Simulation summary

Crystal, Symmetry, System, Functional, Remark, E_f [eV]
In3AlAs2Sb2, Pmm2, "neutral Al vacancy, 32-atom cell, μi = μi(pure element)", PET-OMat-S (machine-learned potential), -, 2.45
SnGe5Si8, R3m, "neutral Ge antisite on the Si site (site 1 of 8), 42-atom cell, μi = μi(pure element)", optB88-vdW, doubtful: it includes the strain energy of another functional's geometry, 0.01
WNi6Ga, P4/mmm, "neutral Ga vacancy, 32-atom cell, from the pure elements", PET-MAD-S 1.6 (machine-learned potential), -, 2.64
La4Br5Cl, C2/m, "neutral La vacancy (next to 4 Br and 2 Cl), 30-atom cell, from the pure elements", PBEsol, -, 0.57
Nb4Rh, R-3m, "neutral Nb vacancy (next to 5 Nb and 3 Rh), 35-atom cell, Nb-rich", PBEsol, -, 2.53
CoPd5As, P4/mmm, "neutral Pd antisite on the As site, 28-atom cell, μi = μi(pure element)", r2SCAN+rVV10, doubtful: it includes the strain energy of another functional's geometry, 3.12
Ga7As5Sb2, P1, "neutral Sb vacancy (site 2 of 2), 28-atom cell, μi = μi(pure element)", PET-OMat-S (machine-learned potential), -, 2.30
Au8Al, C2/m, "neutral C interstitial, 27-atom cell, Au-rich", PBEsol, -, 3.71
Cu3AsSe4, Pmn21, "neutral native Se interstitial, 32-atom cell, μi = μi(pure element)", SevenNet-l3i5 (machine-learned potential), -, 0.92
Y2NiAl8, P4/mmm, "neutral Ni antisite on the Al site (site 3 of 3), 33-atom cell, μi = μi(pure element)", LDA, doubtful: it includes the strain energy of another functional's geometry, 0.47
Hf2Zr2S5Se3, Pm, "neutral S antisite on the Se site (site 3 of 3), 24-atom cell, μi = μi(pure element)", r2SCAN+D3(BJ), -, -0.51
Ti2Hf3C3N2, R3m, "neutral C vacancy (site 3 of 3), 40-atom cell, μi = μi(pure element)", r2SCAN+SOC, doubtful: it includes the strain energy of another functional's geometry, 1.87